Crystal, System, Functional, Remark, Result
the reaction cyclo[C(C(CH)(CH2))CCHC(CH3)CHCH]* + O* → cyclo[C(C(CH)(CH2))CCHC(CH2)CHCH]* + OH* on Ru(10-15), -, harmonic transition-state theory on RPBE//rev-vdW-DF2, -, "log10 of the forward rate coefficient in s⁻¹ per surface site at 200 °C, for unit coverages of the reactants -4.1; log10 of the forward rate coefficient in s⁻¹ per surface site at 300 °C, for unit coverages of the reactants -1.1; log10 of the forward rate coefficient in s⁻¹ per surface site at 400 °C, for unit coverages of the reactants 1.0; log10 of the reverse rate coefficient in s⁻¹ per surface site at 300 °C, for unit coverages of the reacting species -0.7"
the reaction Al(dmap)I* → Al(dmap)* + I* on Al/Ni-terminated NiAl(110), dmap: 1-dimethylamino-2-propoxide, r2SCAN+rVV10//rev-vdW-DF2, the same calculation in rev-vdW-DF2 missed its lab check, activation energy from the adsorbed reactant 0.35 eV
c-BN, "P substitutional on N (P_N), with 1 × 10²⁰ cm⁻³ of charge-neutral defects", HSE06 (partly with r2SCAN force constants) + T-matrix and Boltzmann transport, the same calculation in r2SCAN missed its lab check, average phonon-defect scattering rate at 3 THz due to force-constant changes only 0.018 ns⁻¹; average phonon-defect scattering rate at 4 THz due to force-constant changes only 0.058 ns⁻¹; average phonon-defect scattering rate at 6 THz due to force-constant changes only 0.34 ns⁻¹; average phonon-defect scattering rate at 8 THz due to force-constant changes only 1.3 ns⁻¹; average phonon-defect scattering rate at 12 THz due to force-constant changes only 8.6 ns⁻¹; average phonon-defect scattering rate at 16 THz due to force-constant changes only 50 ns⁻¹
amorphous Al₂O₃ with 7.2×10¹⁴ OH/cm², "reaction MoO2Br2 → MoO2Br* + Br* at a full inhibitor layer of bis(dimethylamino)dimethylsilane (bound by SiMe2(NMe2)2 + H* → SiC4H12N* + C2H7N; 1.8 per nm²), less one molecule per cell,, 1.11 nm² slab cell, gas phase at 10 Pa", transition-state theory on HSE06-D3(BJ)//r2SCAN+rVV10, not checked against measurements; one patch of a glass that a learned potential made; the slab has a lower form; with estimated vibrations, log10(k/s⁻¹) from the adsorbed state at 400 °C 3.4
a-Si₃N₄ with 4.3 NH₂/nm² and 4.3 NH/nm², "etch step (*N)3SiF + HF(g) + NH3(g) → (*N)2SiF2 + *NH + NH3(g) (HF breaking the Si-N back bond, with NH3 as the proton's relay), Si site with initial bond lengths Si-F 1.61 Å and Si-N 1.74, 1.74, 1.75 Å, breaking the 1.74 Å bond, 1.16 nm² cell", RPBE//r2SCAN+rVV10, "not checked against measurements; one patch of a glass that a learned potential made; one site of one small amorphous model; the surface is metastable, as it has a lower form", total adsorption energy of the two co-adsorbed reactants (negative for exothermic adsorption) -0.61 eV
single gas-phase pair of neutral Mg and Te atoms, "zero of energy at infinitely separated atoms, lowest electronic state obtained", scalar-relativistic MP2, not checked against measurements, energy relative to the separated atoms at R = 0.6 Å 699.4 eV; energy relative to the separated atoms at R = 0.7 Å 435.3 eV; energy relative to the separated atoms at R = 0.8 Å 269.5 eV; energy relative to the separated atoms at R = 0.9 Å 166.9 eV; energy relative to the separated atoms at R = 1 Å 105.6 eV; energy relative to the separated atoms at R = 1.1 Å 68.87 eV
splitting of cyclo[CH(SiH₃)CHCHCHCH]* into cyclopentadienyl* and SiH₃* on C54-type TiSi₂(111) with Si termination, -, rev-vdW-DF2, not checked against measurements; the surface itself rearranges, ΔrE for separately adsorbed species -0.46 eV
the gas-phase protolysis Co(CH2CHCH2)(CO)3 + HCl → CoCl(CO)3 + CH3CHCH2, -, ωB97X-D3(BJ), -, "Δ‡S at 298 K and 1 bar (singlet PES, referenced to separated reactants) -139.1 J/(mol K); ZPE contribution to ΔH‡ relative to the separated reactants on the singlet surface -3.0 kJ/mol"
clean Cu(111), "HfCl4 adsorbed on a full inhibitor layer of pyridine (bound by pyridine → C5H4N* + ½ H2; 4.7 per nm²), less one molecule per cell,, 1.48 nm² supercell", r2SCAN+rVV10, not checked against measurements; it binds more strongly between the inhibitors, "molecular E_ads, negative for exothermic adsorption -0.73 eV"
the gas-phase reaction BMe3 + NH3 → BMe2(NH2) + CH4, -, CCSD(T)//PBE0-D3(BJ), not checked against measurements; the barrier from the reactants' complex may be much higher, single-step enthalpy of the transition state relative to separated reactants at 298 K 97.0 kJ/mol
gas-phase electron-impact dissociative ionization SeHCl + e⁻ → Cl⁺ + SeH + 2e⁻, -, B2GP-PLYP-D3(BJ)//ωB97X-D3(BJ), not checked against measurements, "Eth (thermochemical, 0 K) 15.30 eV"
hydroxylated monoclinic HfO₂ (1̄11) facet with 2.3 terminal OH and 2.3 μ-OH groups per nm², "surface O atom (bonded to Hf, and to Hf of the adsorbate; level with the adsorbate-free surface's top heavy atom) beside the adsorbed product of the step O-H* + (O)2Hf(NEtMe)2* → (O)3Hf(NEtMe)* + HNEtMe (earlier: Hf(NEtMe)4 binds at O-H and loses NEtMe as HNEtMe, then the grafted group loses NEtMe as HNEtMe to another O-H), surface coverage 0.76 nm⁻²", r2SCAN+rVV10, the product may have lower forms, r(O-Hf) 2.04 Å; bond length between surface O and adsorbate Hf 1.89 Å